First-principles data

trigonal BaMg₂P₂(101̄1)/rhombohedral Ag₃AsSe₃(112̄0) interface, lattice match 2 by r2SCAN+rVV10 => interface separation energy 0.842 J m-2, smallest cross-interface atomic separation 2.41 Å, interfacial dipole -1.39 eV